First-principles data

Si on Hf's site near the interface of amorphous HfO2 on amorphous SiO2 (0.3 Å into the amorphous HfO2 from interface 2, at a site bonded to 7 O) was studied in HSE06 (remark: one site in one model; a metastable level; the glass itself may hold the carrier; not converged with the cell's size; this method missed its lab check; includes rebonding), where its E − EV of amorphous HfO2 for the vertical -2 → -1 transition equals 2.42 eV, its structural relaxation energy after vertical charging, q = -2 to q = -1 equals 2.18 eV and its mass-weighted structural difference between the equilibrium geometries in charge states -1 and -2 equals 13.1 amu^½ Å. Within HSE06, oxygen interstitial near the heterointerface of an amorphous HfO2 film on amorphous Al2O3 (0.9 Å into the amorphous HfO2 from interface 1, bonded to 1 Hf + 1 O at charge +2, bonded to 2 Al + 1 Hf at charge -2) (remark: one site in one model; includes a wider rearrangement of the stack; not converged with the cell's size; this method missed its lab check; includes rebonding) is found to have an E − EV of amorphous HfO2 for the vertical +1 → 0 transition of 3.54 eV, a structural relaxation energy after vertical charging, q = +1 to q = 0 of 1.90 eV, an E − EV of amorphous HfO2 for the vertical 0 → +1 transition of -0.01 eV, a structural relaxation energy after vertical charging, q = 0 to q = +1 of 1.65 eV and a mass-weighted structural difference between the equilibrium geometries in charge states +1 and 0 of 4.7 amu^½ Å.